Calculated properties

CuCdZnF₆ (No. 15) / r2SCAN+U / average QTAIM charge of Cu: 1.46 e / average QTAIM charge of Cd: 1.55 e / average QTAIM charge of Zn: 1.52 e / average QTAIM charge of F: -0.75 e
TiV₂Al₂ (No. 127) / r²SCAN / average QTAIM charge of Ti: 1.01 e / average QTAIM charge of V: 0.12 e
Ti2PtN (Cmcm) / r²SCAN / average QTAIM charge of Ti: 1.58 e / average QTAIM charge of Pt: -1.27 e / average QTAIM charge of N: -1.89 e
La6GeAs3S2 (C2/m) / r2SCAN+rVV10 / average QTAIM charge of La: 1.64 e / average QTAIM charge of Ge: -1.79 e / average QTAIM charge of As: -1.71 e / average QTAIM charge of S: -1.45 e
KSrPTe₄ (No. 11) / r2SCAN+rVV10 / average QTAIM charge of K: 0.82 e / average QTAIM charge of Sr: 1.49 e / average QTAIM charge of P: -0.21 e / average QTAIM charge of Te: -0.53 e
Mg₆TiO₈ (No. 225) / r²SCAN / average QTAIM charge of Mg: 1.75 e / average QTAIM charge of Ti: 2.30 e / average QTAIM charge of O: -1.60 e
4H-copper (No. 194) / r²SCAN / average QTAIM charge of Cu: 0.00 e
V3O7 (I4/mmm) / r2SCAN+U / average QTAIM charge of V: 2.32 e / average QTAIM charge of O: -0.99 e
Li₂PdPb₂ (No. 70) / r²SCAN / average QTAIM charge of Li: 0.87 e / average QTAIM charge of Pd: -1.04 e / average QTAIM charge of Pb: -0.35 e
CeCuSb₂ (No. 129) / r²SCAN / average QTAIM charge of Ce: 1.49 e / average QTAIM charge of Cu: -0.10 e / average QTAIM charge of Sb: -0.70 e
SrCuAgSi₂ (No. 119) / r²SCAN / average QTAIM charge of Sr: 1.37 e / average QTAIM charge of Cu: -0.14 e / average QTAIM charge of Ag: -0.45 e / average QTAIM charge of Si: -0.39 e
Sr₁₅Pd₅O₂₄ (No. 5) / r²SCAN / average QTAIM charge of Sr: 1.58 e / average QTAIM charge of Pd: 1.23 e / average QTAIM charge of O: -1.24 e
Ca2FeWO6 (P-1) / r2SCAN+U / average QTAIM charge of Ca: 1.62 e / average QTAIM charge of Fe: 1.51 e / average QTAIM charge of W: 3.18 e / average QTAIM charge of O: -1.32 e
Cs₂Hg₃CdF₁₂ (No. 166) / r²SCAN / average QTAIM charge of Cs: 0.95 e / average QTAIM charge of Hg: 1.51 e / average QTAIM charge of Cd: 1.55 e / average QTAIM charge of F: -0.67 e
C₁₆H₁₂FNO₅S (No. 2) / r2SCAN+rVV10 / average QTAIM charge of C: 0.25 e / average QTAIM charge of H: 0.10 e / average QTAIM charge of O: -1.28 e / average QTAIM charge of N: -1.26 e / average QTAIM charge of S: 3.16 e / average QTAIM charge of F: -0.68 e
YIrIn4 (Pmma) / r²SCAN / average QTAIM charge of Y: 1.61 e / average QTAIM charge of Ir: -1.50 e / average QTAIM charge of In: -0.03 e